rev-vdW-DF2//r²SCAN+rVV10 predicts that the reaction Cl* + H* → HCl(g) (recombinative desorption; both atoms leave one Ge atom) with both atoms from the first of two neighbouring top atoms that aren't dimerised (GeH-Cl and GeH-H) on otherwise H-terminated Si(001)-(2×1) (2.36 nm² surface cell) (remark: not checked against measurements) has a reaction energy (to the separated products) of 1.23 eV, a reaction energy (to the adsorbed products, before desorption) of 1.01 eV and a desorption energy of the gaseous product of 0.21 eV.